hydroxylated (101) surface of α-cristobalite SiO₂, 4.9 OH nm⁻², all single silanols, reaction O-GaEt2* → O-GaHEt* + CH2=CH2 (β-hydride elimination; following O-H* + GaEt3 → O-GaEt2* + C2H6; the grafted Ga is bonded to one O and one OH of the surface), 1.63 nm² cell by r2SCAN+rVV10 => R(Ga-H) in the transition-state geometry, new bond 1.66 Å, TS bond length of the C–H bond that is cleaved 1.70 Å, TS bond length of the Ga–C bond that is cleaved 2.09 Å, lower bound on the imaginary frequency of the transition state 720 1/cm